{"compound": "Ru2P2Se", "space_group": "P21/c", "method": "r2SCAN+rVV10", "largest atomic moment [μB]": 0.17, "magnetisation [T]": 0.00, "lead of parallel spins over the best other order [meV per magnetic atom]": -3}
{"compound": "MoMn3N4", "space_group": "C2/m, #12", "method": "r2SCAN", "largest atomic moment [μB]": 3.89, "magnetisation [T]": 0.00, "size of the spin polarisation at Fermi level [%]": 0.00, "lead of parallel spins over the best other order [meV per magnetic atom]": -168}
{"compound": "AuCo2Cu2CaGe2O12", "space_group": "Pnnn, #48", "method": "HSE06", "largest atomic moment [μB]": 0.74, "magnetisation [T]": 0.06, "lead of parallel spins over the best other order [meV per magnetic atom]": 6}
{"compound": "B2 NiMn", "space_group": "Pm-3m, #221", "method": "r2SCAN", "largest atomic moment [μB]": 3.78, "magnetisation [T]": 2.24, "size of the spin polarisation at Fermi level [%]": 40}
{"compound": "CuMn2O3", "space_group": "Cm", "method": "r2SCAN+U", "largest atomic moment [μB]": 3.88, "magnetisation [T]": 0.00, "lead of parallel spins over the best other order [meV per magnetic atom]": -89}
{"compound": "Ir2FeMn3", "space_group": "P1, #1", "method": "r2SCAN", "remark": "the magnetic order is undecided", "largest atomic moment [μB]": 3.63, "magnetisation [T]": 0.00, "size of the spin polarisation at Fermi level [%]": 0.00}
{"compound": "Pd4Fe12N3", "space_group": "Pmm2, #25", "method": "r2SCAN", "largest atomic moment [μB]": 3.20, "magnetisation [T]": 1.85, "size of the spin polarisation at Fermi level [%]": 62, "lead of parallel spins over the best other order [meV per magnetic atom]": 21}
{"compound": "MoCoNiS4", "space_group": "I-42d, #122", "method": "r2SCAN+rVV10", "largest atomic moment [μB]": 2.06, "magnetisation [T]": 0.12, "size of the spin polarisation at Fermi level [%]": 8}
{"compound": "CuGe2O5", "space_group": "Pmma, #51", "method": "r2SCAN+rVV10", "largest atomic moment [μB]": 0.62, "magnetisation [T]": 0.00, "lead of parallel spins over the best other order [meV per magnetic atom]": -21}
{"compound": "Fe2O3", "space_group": "C2/m", "method": "r2SCAN+U+rVV10", "largest atomic moment [μB]": 3.91, "magnetisation [T]": 0.00, "lead of parallel spins over the best other order [meV per magnetic atom]": -284, "experiment": "Fe2O3 (α, corundum, R-3c): ordered moment = 5 μB (for Fe); Fe2O3 (γ): saturation magnetisation = 0.503 T"}
{"compound": "Bi3RhCo", "space_group": "Cmmm, #65", "method": "LDA", "largest atomic moment [μB]": 0.68, "magnetisation [T]": 0.00, "size of the spin polarisation at Fermi level [%]": 0.00, "lead of parallel spins over the best other order [meV per magnetic atom]": -5}
{"compound": "PdFe2S4", "space_group": "C2/m, #12", "method": "r2SCAN+rVV10", "largest atomic moment [μB]": 3.28, "magnetisation [T]": 0.00, "size of the spin polarisation at Fermi level [%]": 0.00, "lead of parallel spins over the best other order [meV per magnetic atom]": -88}
{"compound": "TiZrO3", "space_group": "Ibca, #73", "method": "r2SCAN+U", "largest atomic moment [μB]": 1.28, "magnetisation [T]": 0.00, "lead of parallel spins over the best other order [meV per magnetic atom]": -43}
{"compound": "Hf3O5", "space_group": "Cc, #9", "method": "r2SCAN", "remark": "the magnetic order is undecided", "largest atomic moment [μB]": 0.34, "magnetisation [T]": 0.03, "size of the spin polarisation at Fermi level [%]": 33}
{"compound": "RhGaFeCuO5", "space_group": "P3m1, #156", "method": "r2SCAN+U+rVV10", "largest atomic moment [μB]": 4.03, "lead of parallel spins over the best other order [meV per magnetic atom]": -10}
{"compound": "Mo2PtCuS6", "space_group": "P3m1, #156", "method": "r2SCAN+rVV10", "remark": "the magnetic order is undecided", "largest atomic moment [μB]": 0.33, "magnetisation [T]": 0.04, "size of the spin polarisation at Fermi level [%]": 7, "lead of parallel spins over the best other order [meV per magnetic atom]": 0.0}